Calculated properties

Calculations on interstitial oxygen near the interface between amorphous HfO$_2$ and the underlying amorphous In$_3$GaZn$_2$O$_8$ (at a depth of 5.1 Å in amorphous HfO$_2$ from interface 1, bonded to 2 Hf + 1 O for q = 0 and to 3 Hf for q = -2) with HSE (remark: one site in one model; a metastable level; includes a wider rearrangement of the stack; this method missed its lab check; includes rebonding) yield a Franck–Condon (vertical) transition level from charge -1 to -2, above E$_v$ of a-In$_3$GaZn$_2$O$_8$ of 2.67 eV, a lattice relaxation energy following the vertical -1 → -2 transition of 1.73 eV, a Franck–Condon (vertical) transition level from charge -2 to -1, above E$_v$ of a-In$_3$GaZn$_2$O$_8$ of -0.32 eV, a lattice relaxation energy following the vertical -2 → -1 transition of 1.26 eV and a total mass-weighted displacement, -1/-2 of 16.7 amu^½ Å.